DFT results

When one impact of a neutral 75 eV Ar atom on fluorinated (-111) surface of monoclinic HfO2 with 18.3 fluorine atoms per square nanometer (incident along the normal, on a line that passes 1.14 Å from F 1.0 Å above the top and 1.30 Å from Hf 0.5 Å below the top, slab at 0 K, at the moment of the greatest force on the projectile) is calculated with RPBE on r2SCAN geometries (remark: not checked against measurements; one trajectory, not a mean), the potential energy U, with U = 0 for the slab at rest and the projectile infinitely far away is 26.55 eV. We ran r2SCAN+rVV10 on rev-vdW-DF2 geometries on an ordered monolayer of the amine C6H7N (R-NH2 → RNH2*, R = phenyl) on clean RuAl(110) (remark: not checked against measurements; r2SCAN+rVV10's magnetism here may be an artefact; a small difference, which magnifies errors; at one density or more, a ring has leant over, and binds through its carbons) and found that its ΔE per added molecule (3.19 → 3.99 molecules/nm², ΔE < 0 favorable) is 0.2 eV. When the gas-phase formation of ZrClI3 and HCl from ZrCl2I2 and HI by protonolysis is calculated with r2SCAN-D4//ωB97X-D3(BJ) (remark: the same calculation in ωB97M-V missed its lab check on transition metals' reaction enthalpies), the enthalpy change from reactants to products at 298 K is 14.7 kJ mol⁻¹. When 6L WSe2 with layer sequence AbA–BcB–CaC–BcB–AbA–BcB (bottom to top) (sites lettered from the bottom, anions in capitals) is calculated with r2SCAN+rVV10 (remark: not checked against measurements), the contribution of layer 6 from the bottom to the valence band maximum is 1 %, the conduction band minimum at 0.56 of the way along Γ–K relative to the top vacuum level is -3.825 eV, the fraction of the CBM state localized on layer 1 from the bottom is 5 %, the fraction of the CBM state localized on layer 2 from the bottom is 12 %, the fraction of the CBM state localized on layer 3 from the bottom is 16 % and the fraction of the CBM state localized on layer 4 from the bottom is 27 %. When a W atom (in Cl4W; bonded to 4 Cl, and to 2 O of the surface) of reacted WCl5 (split into Cl4W (on Mo and O) and Cl (on Mo)) on (110) surface of molybdenum with a 2×1 superstructure of oxygen in threefold hollows at half-monolayer coverage (coverage 0.89 per nm²) is calculated with PBEsol ΔSCF on r2SCAN+rVV10 geometries (remark: not checked against measurements; other products may be lower; about the mean of a spin-split line; less sure for a transition metal in a compound), the shift in W 4f7/2 core ionisation energy (binding energy plus adsorbate-free surface work function) relative to tungsten attached to 6 F in WF6 gas is -7.23 eV. When the Si adatom on the Si-terminated (101) surface of C11b WSi2 (ideal cut, lowest-energy termination) is calculated with PBEsol + transition-state theory with r2SCAN vibrations (remark: the same calculation in r2SCAN missed its lab check on pure metals' adatoms; this ideal face wouldn't be stable in equilibrium), the log10 of the [010]-direction defect diffusion coefficient in cm²/s at 300 °C is -7.5. We ran r2SCAN+rVV10 on the reaction O-WF5* + H2 → O-WHF4* + HF (co-reactant's ligand exchange; following O-H* + WF6 → O-WF5* + HF; the grafted W is bonded to one O of the surface) on α-cristobalite SiO2(101) with 4.9 single silanols per nm² (1.63 nm² cell) (remark: this method missed its lab check on barriers) and found that its barrier height referenced to the adsorbed state is 1.69 eV, its TS energy vs. separated reactants is 1.61 eV, its reverse barrier height with respect to the products in their adsorbed state is 0.65 eV and its effective energy barrier including the desorption step (largest climb from any state to any later state) is 1.69 eV. We ran RPBE//rev-vdW-DF2 on the surface reaction CH3OH* → CH2OH* + H* over Ru(10-15) at a Me-amd coverage of 2.4 per nm² (1.69 nm² cell, Me-amd: N,N'-dimethylacetamidinate) (remark: the clean surface's cell may differ in width) and found that its transition-state destabilization relative to the clean surface, both energies referenced to the gas (positive = less stable) is 0.87 eV. We ran LAK on r2SCAN geometries on a Zn atom (bonded to 4 O; 3.92 Å from the defect) at interstitial H (charge -1; as H on metal; nearest metals In at 1.8 Å, Zn at 2.0 Å, Ga at 2.7 Å, In at 2.8 Å and Zn at 2.9 Å) in amorphous In-Ga-Zn oxide (In:Ga:Zn = 3:1:2) (remark: such values missed their lab check; a learned potential made the glass; usually not the lowest form at this charge; includes a lasting rearrangement of the glass) and found that its zinc-67 quadrupolar coupling C_Q is -20.3 MHz. We ran DFT-r2SCAN on an In atom (bonded to 6 O at 2.07 to 2.55 Å) in amorphous indium gallium oxide with an atomic In:Ga ratio of 1:5 (defect-free, quenched sample 5) (remark: such values missed their lab check, which had only other elements; a learned potential made the glass) and found that its C_Q(¹¹⁵In) is -256 MHz and its ηQ is 0.73. We ran PBEsol ΔSCF on HSE06 geometries on an O atom (bonded to 2 Si at 1.62 Å with an angle of 116°; 3.7 Å from the defect's centre; 1.7 Å into the amorphous SiO2 from the interface) at an O vacancy (charge +2; 0.6 Å into the amorphous SiO2 from the interface) in a stack of orthorhombic Hf0.5Zr0.5O2(100) on amorphous SiO2 (remark: atoms' shifts narrowly missed their lab check; one small model of the interface; the alloy is an ordered stand-in; includes a wider rearrangement of the stack; atoms move off their sites; includes this model's interface dipole) and found that its ΔBE O 1s vs. the mean reference line in pristine orthorhombic Hf0.5Zr0.5O2 is 1.95 eV, its ground-state part of the O 1s core-level binding-energy shift vs. the average line in pristine orthorhombic Hf0.5Zr0.5O2 is 0.66 eV and its O 1s ΔBE, final-state part (ref. mean line inside defect-free o-Hf0.5Zr0.5O2) is 1.29 eV. When copper cluster (n = 5) on a bare alpha-phase MoO3(010) substrate (lowest form found, unreacted with the surface) is calculated with DFT-PBEsol (remark: the same calculation in r2SCAN+rVV10 missed its lab check; an atom lies within the surface; includes a change of depth between the clusters), the splitting energy into 3-atom + 2-atom adsorbed clusters is -0.07 eV.